Calculated properties

formula & space group & system & observed & method & result \\
\hline
Al$_4$SrO$_7$ & C2/c & -3.6% uniaxial strain along [100], other dimensions held & - & CHGNet 0.3.0 (machine-learned potential) & strain energy 7.567 meV atom⁻¹; uniaxial stress (+ tensile, − compressive) -5.259 GPa \\
Cd4SeTe3 & P3m1 & +2% biaxial strain in the (0001) plane, other dimensions held & - & PBE0@PBE & computed band-gap energy 1.62 eV \\
Ti$_7$C$_3$N$_4$ & R3m & -0.75% biaxial strain in the (11-20) plane & - & DFT-r2SCAN & DOS near E$_F$ (about ±0.4 eV) 0.305 states/eV per atom; strain energy 2.099 meV atom⁻¹; mean in-plane stress σ$_∥$ (positive = tensile) -4.693 GPa \\
ordered Hf$_{0.25}$Ti$_{0.75}$Si$_2$ & C222 & +2% biaxial strain in the (001) plane, other dimensions held & - & DFT (LDA) & DOS near E$_F$ (about ±0.4 eV) 0.366 states/eV per atom \\
ordered Sb$_{0.5}$PAs$_{0.5}$Ga & Imm2 & - & - & DFT-PBE & DOS near E$_F$ (about ±0.2 eV) 0.156 states/eV per atom \\
Be$_3$Na$_2$S$_4$ & P-6m2 & +2.4% biaxial strain in the (0001) plane & - & DFT-PBE & volume per atom 21.0 Å³ per atom \\
Nb$_2$SrBa$_3$O$_9$ & P6$_3$/mmc & - & - & HSE06@PBE & computed minimum direct energy gap 5.316 eV \\
wurtzite AlP & P63mc & at 0.5 GPa & AlP (zincblende, F-43m) at ambient pressure: smallest direct gap 3.63 eV (at zone centre, extrapolated to 0 K) & GW (G0W0@LDA) & computed minimum direct energy gap 3.257 eV \\